At the r2SCAN+rVV10 level, HfZrSe3Te (C2/m) (remark: doubtful: it includes the strain energy of another functional's geometry) shows a formation enthalpy of -1.41 eV/atom.
According to LDA, BaLaTe2 (R-3m) (remark: doubtful) has a density of states within about 0.4 eV of the Fermi energy of 0.505 states/eV per atom.
According to r²SCAN, the (110) surface of Sc5ZrAu4 (P4/mmm) (4.7 Å film) has a surface energy of 1.20 J m-2.
At the PBEsol+DMFT level, the (100) facet of YMn2PN (Cmcm) (3.6 Å thick film) shows a maximum long-time d-shell magnetic moment in the paramagnetic phase of 3.979 μ_B and a highest instantaneous on-site magnetic moment of the d electrons of 4.065 μ_B.
According to GGA-PBEsol, W substituting for Mo in Ta2MoPd (P4/mmm) (1 in 8) has a ΔE_sub of 0.23 eV.
According to rVV10, nickel on the iron site (Ni(Fe)) in UFe2B6 (Immm) (Ni doping level: 25%) has a density of states within about 0.4 eV of the Fermi energy of 0.701 states/eV per atom, a spin polarization near EF of 21.91 %, a M_tot per cell of 2.606 μ_B and a max. atomic spin moment ms of 1.137 μ_B.
According to HSE06, Si substituting for S in 2H-NbS2 (P63/mmc) (1 in 16) (remark: doubtful: it includes the strain energy of another functional's geometry) has a ΔE_sub of 1.54 eV.
At the rev-vdW-DF2 level, a nanosheet of TaSn2SSe5 (Cm) (1-layer-thick film) shows a density of states within about 0.2 eV of the Fermi energy of 0.182 states/eV per atom.
According to GGA-PBEsol, the (100) surface of CsRb2MgBr5 (Immm) (7.9 Å film) has an electron affinity (EA) of 2.08 eV.
According to HSE06, a neutral native palladium interstitial (Pd(i)) in Ba6Pt2PdAu (R3) (supercell of 30 atoms) has a density of states within about 0.4 eV of the Fermi energy of 0.482 states/eV per atom.
According to OFR2, Hf4Bi3Sb5 (Fmm2) (remark: doubtful) has a density of states within about 0.4 eV of the Fermi energy of 0.348 states/eV per atom.
According to GGA-PBEsol, antimony on the germanium site (Sb(Ge)) (next to 4 Pt) in Ti4Pt3NiGe4 (Amm2) (substitution level 1/8) has a ΔE_sub of 0.88 eV.
At the EV93 level, the (110) facet of YScRhPt (P4mm) (11.7 Å thick film) shows an E_vac − EF of 3.13 eV.
According to GGA-PBEsol, PbCdZn2Se4 (I-4) has a lowest Γ-point phonon frequency excluding acoustic modes (imaginary reported as negative) of 35.94 cm^-1.
At the vdW-DF2 level, Cr3Pd7 (C2/m) (remark: not the ground state; doubtful: it includes the strain energy of another functional's geometry) shows a formation enthalpy of 0.05 eV/atom.
According to HSE03, Hf2ScNb5C8 (P1) (pair in the close arrangement) (remark: doubtful: it includes the strain energy of another functional's geometry) has a pairwise interaction energy ΔE_int (positive = repulsive) of -0.100 eV.
According to revTPSS, the (11-20) facet of KRhSe2 (R-3m) (9.6 Å thick film) has an electron affinity (EA) of 3.41 eV.
At the TM level, aluminum on the scandium site (Al(Sc)) in wolframite-type ScNbO4 (substitution level 1/4) (remark: doubtful: it includes the strain energy of another functional's geometry) shows a ΔE_sub of 1.94 eV.
According to GGA-PBEsol, a neutral tungsten vacancy defect (Vac(W)) (next to 6 Mo and 2 W) in Nb2W3Mo2 (R-3m) (28-atom supercell, referenced to the pure elements) has a defect formation enthalpy ΔHf of 4.69 eV.
According to r²SCAN, W substituting for Mn in L12 MnNi3 (Pm-3m) (1 in 8) (remark: doubtful) has a ΔE_sub of 0.74 eV.
At the r²SCAN level, Zn substituting for Cu in Rh2Cu (P-3m1) (1 in 9) shows a lattice parameter along the a axis of 2.667 Å, a c of 6.426 Å, an average nearest-neighbor distance at the 12-coordinate dopant site of 2.656 Å and a change in average atomic volume of 0.385 %.
At the HISS level, BaMgBiH (P4/nmm) shows a calculated band gap Eg of 1.38 eV.
At the GGA-PBEsol level, Ni3Sb2As2 (P2_1/c) shows an average volume per atom of 16.7 Å³/atom.
At the GGA-PBEsol level, Sr3HfFeRuO9 (P3m1) shows a density of states within about 0.4 eV of the Fermi energy of 0.291 states/eV per atom, a spin polarization near EF of -32.47 % and a max. atomic spin moment ms of 1.485 μ_B.